With DFT-HSE06, we obtain for Pb4Ge2TeSe5 (C2/m) (remark: doubtful: it includes the strain energy of another functional's geometry) an excess enthalpy over a mechanical mixture of Immm Pb2GeTe3 and Immm Pb2GeSe3 of 2.809 meV per atom.